Q: What does LAK on r2SCAN geometries give for an O atom (bonded to 1 In, 1 Ga and 1 Zn at 1.95 to 2.03 Å) in InGaZnO₄ in the amorphous state (pristine, quenched model 2) (remark: such values missed their lab check; a learned potential made the glass; the sign means little, as η is near 1)?
A: The oxygen-17 quadrupolar coupling C_Q is -4.45 MHz.

Task: estimate the LAK on r2SCAN geometries result for an O atom (bonded to 3 In and 1 Ga at 1.85 to 2.32 Å) in amorphous oxide with a metal composition of In:Ga:Zn = 3:2:1 (pristine, quenched model 2) (remark: such values missed their lab check; a learned potential made the glass; the sign means little, as η is near 1).
Answer: oxygen-17 quadrupolar coupling C_Q -2.60 MHz